| Crystal | Case | Functional | Remark | Breaking O-Si bond distance at the TS [Å] | Magnitude of the imaginary frequency at the transition state in the rigid-slab approximation [cm^-1] | net Bader charge of the adsorbate at the transition state [e] | ZPE correction to the forward barrier [eV] |
|---|---|---|---|---|---|---|---|
| SiH2OCH3(a) → CH3O(a) + SiH2(a) at the Si-terminated NbSi2(10-12) surface | - | rev-vdW-DF2 | - | 2.37 | 115 | -0.87 | -0.03 |
| elementary step SiOH* + * → OH* + Si* on Ru(10-11) | - | rev-vdW-DF2 | - | 2.15 | 186 | 0.05 | -0.02 |
| splitting of surface-bound SiHOC(CH3)(CHC(CH3)(O)) into surface-bound acac and SiH fragments on the CoSi2(111) slab terminated by silicon | acac: acetylacetonate | rev-vdW-DF2 | the barrier may be too low, as DFT didn't follow the whole path | 2.48 | 103 | -1.68 | -0.05 |
| the reaction SiI2OH* → SiI2* + OH* on Si-terminated Mo3Si(110) | - | rev-vdW-DF2 | - | 2.52 | 147 | -0.79 | -0.01 |
| surface dissociation of SiO* to O* + Si* on Mo(110) precovered by silicon (16.9 atoms nm⁻²) | 1.12 nm² cell | rev-vdW-DF2 | the barrier may be too high, as the path starts above the reactants' lowest state | 2.32 | 141 | -1.16 | -0.02 |
| SiCl3OH* ⟶ SiCl3* + OH* dissociation on the mixed Ru/Si-terminated (110) facet of RuSi (CsCl type) | - | rev-vdW-DF2 | DFT didn't follow the whole path | 1.66 | 131 | -0.18 | -0.02 |
| fragmentation of Rh(111)-bound SiHOC(CF3)(CHC(CF3)(O)) into SiH and hexafluoroacetylacetonate (hfac) adsorbates | hfac: hexafluoroacetylacetonate | rev-vdW-DF2 | - | 2.35 | 137 | -0.10 | -0.04 |
| SiH2OH* → SiH2* + OH* on Si-terminated tetragonal WSi2(112) | - | rev-vdW-DF2 | - | 2.31 | 108 | -0.61 | -0.03 |
| surface reaction SiCl2OC(CH3)(CHC(CH3)(O))(ads) → acac(ads) + SiCl2(ads) on IrSi(011) with Si termination (lattice parameters b < a < c) | acac: acetylacetonate | rev-vdW-DF2 | - | 2.47 | 119 | -0.92 | -0.04 |